At the HSE06 on r2SCAN+rVV10 geometries level, rocksalt-structured GaN with substitutional Cr at a cation fraction of 8.33% (cell and ions relaxed to zero stress, single Ga44Cr4N48 SQS cell) (remark: not checked against measurements; an electronic state is unsure) shows a valence-band maximum relative to that of the wurtzite phase, aligned at the anions of -1.20 eV and a ΔEc relative to wurtzite (anion-aligned) of -1.00 eV. At the DFT (LDA) level, an anatase cell of 16 TiO2 units with 1 Dy and 1 Ta occupying Ti positions (lowest-energy configuration in the search, zero-stress geometry, symmetry P1, a ≤ b along the parent anatase axes, single-domain crystal at constant strain, 0 K) (remark: the same calculation in r2SCAN+rVV10 missed its lab check; a very soft mode makes the permittivity uncertain along one axis; the cell is polar, so this may be a frozen ferroelectric's response) shows an avg. static dielectric constant κ of 61.6, a static k-value in the a direction of 110, a static dielectric constant along b of 49.1 and a c-axis static dielectric constant of 25.4. At the DD-r2SCAN + one-dimensional multiphonon theory with HSE06 coupling level, Ta on Hf's site in HfZrO4 (Pc) (net spin 1 μB at charge 0 and 2 μB at charge -1) (remark: from an extrapolated curve; such values missed their lab check badly, and real capture can be far faster) shows a σn(T = 300 K) for direct multiphonon capture of an electron at a defect of charge 0 of 5.9e-15 cm². At the DFT-r2SCAN level, vacancy-assisted rhenium migration in cubic NbC (Fm-3m) (substituting for Nb, as a complex with a vacant Nb site) shows a net Bader charge of the Re atom in the transition state of 1.09 e, a magnetic moment of Re at the transition state of 0 μ_B, a V_rel (saddle point) of 3.4 Å^3 and a nearest rhenium-carbon distance at the transition state of 2.00 Å. According to DFT-PBEsol, the 8-formula-unit SrZrO3 perovskite supercell with 1 Sc substituted for Zr and 1 F for O (most stable configuration found, fully relaxed, P1 symmetry, pseudocubic a ≤ b ≤ c, clamped single-domain values at 0 K) (remark: the same calculation in r2SCAN+rVV10 missed its lab check; the cell is polar, so this may be a frozen ferroelectric's response) has an avg. static dielectric constant κ of 32.9, a static k-value in the a direction of 31.7, a static dielectric constant along b of 35.5 and a c-axis static dielectric constant of 31.6. According to PBE0-D3(BJ)//ωB97X-D3(BJ), an intermediate of the gas-phase ligand exchange Rh(EtCp)(chd) + AlCl3 → Rh(chd)Cl + Al(EtCp)Cl2 (singlet, with both the old and the new bonds; chd: 1,3-cyclohexadiene) (remark: not checked against measurements) has an enthalpy change from the free reactants at 298 K of -44.7 kJ mol⁻¹. According to r2SCAN-D4//rev-vdW-DF2, the sublimation Ir2(cod)2Cl2(s) → Ir2(cod)2Cl2(g) (molecular crystal, space group Pbca, 8 formula units per primitive cell) (remark: the same calculation in rev-vdW-DF2 missed its lab check on differences between like compounds) has a static sublimation energy without vibrational contributions of 126.3 kJ mol⁻¹, a Δ_subH at 298 K (approximated by static Δ_subE − 2RT) of 121.3 kJ mol⁻¹ and a D4 contribution to ΔE_sub (static) of 89.9 kJ mol⁻¹. According to HSE06-D3//r2SCAN+rVV10, ZnEt2 adsorbed on GaN(0001), with three F for every four top Ga atoms (undissociated, 0.95 molecules/nm²) (remark: not checked against measurements; the slab has an unscreened polarization field; at best metastable, as a reacted form is lower in r2SCAN+rVV10; a bond of the surface opens) has a binding energy to the surface (negative if bound) of -2.55 eV. At the rev-vdW-DF2 level, a bilayer of GaSe-type Ga2SeTe (Te-Ga-Ga-Se from the bottom) on SnSe2 in AbC AbbA stacking (stacking sequence read from the bottom up, capital letters denote anions, lattice-matched by strain) (remark: not checked against measurements; rough, as the gap is nearly or fully closed; sensitive to the choice of valence shells) shows an interlayer distance between facing atomic planes of 3.136 Å. At the r2SCAN molecular dynamics level, one impact of a neutral 25 eV Ar atom on hydroxylated monoclinic HfO2(-111), with 2.3 terminal OH, 2.3 bridging OH and 2.3 H2O per nm² (incident along the normal, aimed at a point 0.1 Å from the highest Hf atom, on a line that passes 1.78 Å from O 1.0 Å below the top and 0.10 Å from Hf 2.1 Å below the top, slab at 0 K, depths below the host's highest atom, negative above it) (remark: the total energy wasn't well conserved; one trajectory, not a mean) shows a projectile kinetic energy at 1.2 fs of 25.03 eV, a projectile kinetic energy at 7.1 fs of 25.04 eV, a projectile kinetic energy at 13 fs of 24.83 eV, a projectile kinetic energy at 18.9 fs of 23.59 eV, a projectile kinetic energy at 26.2 fs of 13.04 eV and a projectile kinetic energy at 30.3 fs of 1.35 eV. According to PBE0-D3(BJ)/SMD//B3LYP-D4, the oxidation of the silicon–hydrogen bond of SiH2(OH)-H with H2O2 in aqueous medium (3 extra explicit H2O, [etchant] = 1 M, multistep oxidation, not the lowest path found) (remark: this method missed its lab check) has a Gibbs free energy barrier at 25 °C (largest rise from the reactants or any preceding minimum) of 106.5 kJ mol⁻¹. According to r2SCAN+rVV10, a (101) superlattice of rutile TiO2 and SnO2 (1 and 3 cation planes in turn, stress-free, space group Pc) (remark: not checked against measurements) has an O contribution to the valence band maximum of 0.99, a fraction of Sn character at the bottom of the conduction band of 0.42, a fraction of O character at the bottom of the conduction band of 0.39 and a fraction of Ti character at the bottom of the conduction band of 0.19.